Simulation summary

crystal  system  functional  remark  energy position of peak 5 of 5 in the O K-edge X-ray absorption near-edge structure [eV]
amorphous oxide of In and Ga in the atomic ratio 1:2  O atom (neighbours Ga at 1.83 Å (which has 4 O), In at 2.06 Å (5 O), In at 2.15 Å (5 O)), defect-free, melt-quenched sample 5, broadened by 1 eV, energy scale aligned to the experimental peak of ZnO  r2SCAN with half a core hole  such values missed their lab check; a learned potential made the glass  547.4